Calculated properties

According to HSE06 on r2SCAN+rVV10 geometries, polar Pca2₁ HfO$_2$ containing Nd on 6.25% of cation sites together with compensating O-site vacancies on 1.56% of O sites (-2% biaxially strained (001) film, disorder represented by a single Hf$_{30}$Nd$_2$O$_{63}$ SQS, concerted polarization flip, polar and spacer layers exchanging roles) (remark: not checked against measurements) has an energy barrier to polarisation reversal, ΔE$_b$ of 67.0 meV per formula unit.

At the HSE06 on r2SCAN+rVV10 geometries level, La- and Ta-codoped o-Hf$_{0.5}$Zr$_{0.5}$O$_2$ (Pca2₁), La at 6.25% and Ta at 6.25% of the cation sublattice ((001) film under -2% biaxial strain, one quasirandom Hf$_{14}$Zr$_{14}$La$_2$Ta$_2$O$_{64}$ supercell, lowest of the unconstrained polarization-reversal paths found, 32 f.u. reversed) (remark: not checked against measurements) shows an energy barrier to polarisation reversal, ΔE$_b$ of 29.0 meV per formula unit.

According to r2SCAN+rVV10, Zn/Hf co-substituted wurtzite GaN with cation-site fractions of 8.33% Zn and 8.33% Hf ((0001) film under 0% biaxial strain, one quasirandom Ga$_{40}$Zn$_4$Hf$_4$N$_{48}$ supercell, lowest of the unconstrained polarization-reversal paths found, 48 f.u. reversed) (remark: not checked against measurements) has an energy barrier to polarisation reversal, ΔE$_b$ of 103.8 meV per formula unit.

At the PBEsol level, Ca/Si co-substituted wurtzite AlN with cation-site fractions of 16.7% Ca and 16.7% Si ((0001) film under -1% biaxial strain, one quasirandom Al$_{32}$Ca$_8$Si$_8$N$_{48}$ supercell, lowest of the unconstrained polarization-reversal paths found, 48 f.u. reversed) (remark: not checked against measurements) shows an energy barrier to polarisation reversal, ΔE$_b$ of 68.2 meV per formula unit.

At the HSE06 on r2SCAN+rVV10 geometries level, Li/Ta co-substituted wurtzite GaN with cation-site fractions of 16.7% Li and 16.7% Ta (stress-free, single Ga$_{32}$Li$_8$Ta$_8$N$_{48}$ special quasirandom structure, collective polarization reversal through the hexagonal-BN-like intermediate) (remark: not checked against measurements) shows an energy barrier to polarisation reversal, ΔE$_b$ of 176.8 meV per formula unit.

At the r2SCAN level, polar Pca2₁ Hf$_{0.25}$Zr$_{0.75}$O$_2$ containing La on 12.5% of cation sites together with compensating O-site vacancies on 3.12% of O sites (cell relaxed to zero stress, single Zr$_{21}$Hf$_7$La$_4$O$_{62}$ SQS, lowest-energy polarization inversion path found with no imposed uniformity, 32 f.u.) (remark: not checked against measurements; the polar phase is strongly distorted) shows an energy barrier to polarisation reversal, ΔE$_b$ of 58.9 meV per formula unit.

At the PBEsol level, Ca/Ti co-substituted wurtzite AlN with cation-site fractions of 16.7% Ca and 16.7% Ti ((0001) film, -3% biaxial strain, Al$_{32}$Ca$_8$Ti$_8$N$_{48}$ SQS cell, homogeneous polarization switching via the h-BN-like structure) (remark: not checked against measurements) shows an energy barrier to polarisation reversal, ΔE$_b$ of 512.0 meV per formula unit, an energy difference between the reversed and initial states at fixed dopant positions of -5.4 meV per formula unit and a P$_{sp}$ (half the switching charge along c) of 133.6 μC/cm2.

At the r2SCAN+rVV10 level, Al- and Mo-codoped o-HfO$_2$ (Pca2₁), Al at 12.5% and Mo at 6.25% of the cation sublattice (zero stress, single Hf$_{26}$Al$_4$Mo$_2$O$_{64}$ SQS, homogeneous polarization switching via the tetragonal phase) (remark: not checked against measurements; the path passes a structure below both polar states; the tetragonal structure is distorted) shows an energy barrier to polarisation reversal, ΔE$_b$ of 17.2 meV per formula unit.

At the HSE06 on r2SCAN+rVV10 geometries level, polar orthorhombic ZrO$_2$ with Ce substituting for 12.5% of the cations ((111) epitaxial film, biaxial strain of +2%, alloy modelled by one Zr$_{28}$Ce$_4$O$_{64}$ SQS, spatially uniform switching by oxygen transit through the metal planes, via Pbcm) (remark: not checked against measurements) shows an energy barrier to polarisation reversal, ΔE$_b$ of 176.7 meV per formula unit.

According to HSE06 on r2SCAN+rVV10 geometries, polar orthorhombic (Pca21) HfO2 with Sc on 6.25% of the cation sites and compensating vacancies on 1.56% of the O sites ((111) film at -3% biaxial strain, one quasi-random Hf30Sc2O63 cell, uniform polarization reversal with the polar and spacer layers swapping roles) (remark: not checked against measurements) has an energy barrier to polarisation reversal, ΔE$_b$ of 41.2 meV per formula unit.

At the HSE06 on r2SCAN+rVV10 geometries level, polar orthorhombic Hf$_{0.5}$Zr$_{0.5}$O$_2$ with Ti substituting for 12.5% of the cations ((001) epitaxial film, biaxial strain of 0%, alloy modelled by one Hf$_{14}$Zr$_{14}$Ti$_4$O$_{64}$ SQS, spatially uniform switching by oxygen transit through the metal planes, via Pbcm) (remark: not checked against measurements) shows an energy barrier to polarisation reversal, ΔE$_b$ of 151.7 meV per formula unit.

At the PBEsol level, wurtzite-type ZnO with cadmium substituted on 25% of the cation sites ((0001) film under +2% biaxial strain, one quasirandom Zn$_{36}$Cd$_{12}$O$_{48}$ supercell, lowest of the unconstrained polarization-reversal paths found, 48 f.u. reversed) (remark: not checked against measurements) shows an energy barrier to polarisation reversal, ΔE$_b$ of 45.0 meV per formula unit.